InAl7N8 (Cm), H on N's site, an ordered alloy, on the 4b site with 3 Al + 1 In neighbours at a mean 1.92 Å | HSE06 hybrid DFT | H–In nearest-neighbour bond length for charge +2 1.97 angstrom | H off-site displacement, q = +2 0.10 angstrom | H–Al nearest-neighbour bond length for charge 0 1.66 angstrom | H off-site displacement, q = 0 1.32 angstrom
γ-InSe (R3m), interstitial H | HSE06 hybrid DFT | H–In nearest-neighbour bond length for charge +1 1.85 angstrom